Computed values

gaseous BaO (name: barium monoxide) was studied in ωB97X-D3(BJ), where its q_Hirshfeld(Ba) equals 0.73 e and its q_Hirshfeld(O) equals -0.73 e.